Computed values

MgCuNaTe2 (space group P-4m2, tetragonal) by PET-OMat-S (machine-learned potential) => minimum optical phonon frequency ω_min at the Γ point (imaginary modes negative) 35.92 cm⁻¹
TaVS5 (space group Pm) by PET-MAD-S 1.6 (machine-learned potential) => minimum optical phonon frequency ω_min at the Γ point (imaginary modes negative) 12.35 cm⁻¹
Ti2Si3C5 (space group R3m, rhombohedral) by PET-OMat-S (machine-learned potential) => minimum optical phonon frequency ω_min at the Γ point (imaginary modes negative) 88.06 cm⁻¹
CdI2-type HfSe2, under +2.25% shear between [11-20] and [0001] by DFT (LDA) => minimum optical phonon frequency ω_min at the Γ point (imaginary modes negative) 102.5 cm⁻¹
MoW3Si8 (space group C2/m, monoclinic) by PET-OMat-S (machine-learned potential) => minimum optical phonon frequency ω_min at the Γ point (imaginary modes negative) 136.9 cm⁻¹
delafossite YCuO2 (space group R-3m, rhombohedral) by DFT-PBEsol => minimum optical phonon frequency ω_min at the Γ point (imaginary modes negative) 121.3 cm⁻¹
hexagonal-diamond Ge (space group P63/mmc, hexagonal), uniaxial strain ∥ [11-20]: +0.8% by GFN1-xTB (tight binding) => minimum optical phonon frequency ω_min at the Γ point (imaginary modes negative) 49.01 cm⁻¹
CsCl-type ScMg, uniaxial strain ∥ [110]: -2% by DFT-r2SCAN => minimum optical phonon frequency ω_min at the Γ point (imaginary modes negative) 265.7 cm⁻¹
ZnMg4O5 (space group R-3m, rhombohedral) by SevenNet-0 (machine-learned potential) => minimum optical phonon frequency ω_min at the Γ point (imaginary modes negative) 100.9 cm⁻¹
Li3Cd (space group Fm-3m) by DFT (LDA) => minimum optical phonon frequency ω_min at the Γ point (imaginary modes negative) 191.8 cm⁻¹
Hf2N (space group P42/mnm, tetragonal), (001)-plane biaxial strain: +3.6%, cell clamped out of plane by SevenNet-l3i5 (machine-learned potential) => minimum optical phonon frequency ω_min at the Γ point (imaginary modes negative) 30.05 cm⁻¹
TiNb3O8 (space group Cmmm, orthorhombic) by MACE-MPA-0 (machine-learned potential) => minimum optical phonon frequency ω_min at the Γ point (imaginary modes negative) 66.63 cm⁻¹
SnScSe2I (space group I-4m2, tetragonal), uniaxial strain ∥ [001]: +2% by DFT-PBE => minimum optical phonon frequency ω_min at the Γ point (imaginary modes negative) 16.12 cm⁻¹
coesite (SiO2) (space group C2/c), -4.5% biaxial strain in the (001) plane by Vashishta (force field) => minimum optical phonon frequency ω_min at the Γ point (imaginary modes negative) 72.45 cm⁻¹
DyPtBi (space group F-43m) by DFT-PBE => minimum optical phonon frequency ω_min at the Γ point (imaginary modes negative) 102.2 cm⁻¹
SiBr3 (space group C2/m), +1.12% shear strain between [100] and [010] by rev-vdW-DF2 => minimum optical phonon frequency ω_min at the Γ point (imaginary modes negative) 22.62 cm⁻¹